First-principles data

| Compound | System | Method | Remark | IE of occupied level 31, numbered from the top with degenerate levels merged [eV] | IE of occupied level 32, numbered from the top with degenerate levels merged [eV] | IE of occupied level 33, numbered from the top with degenerate levels merged [eV] | IE of occupied level 34, numbered from the top with degenerate levels merged [eV] | IE of occupied level 35, numbered from the top with degenerate levels merged [eV] | IE of occupied level 36, numbered from the top with degenerate levels merged [eV] |
|---|---|---|---|---|---|---|---|---|---|
| gaseous Ni(iPr-amd) | name: (N,N'-diisopropylacetamidinato)nickel | G0W0@ωB97X-D3(BJ)//ωB97X-D3(BJ) | not checked against measurements | 18.5 | 19.8 | 22.1 | 23.0 | 23.1 | 24.6 |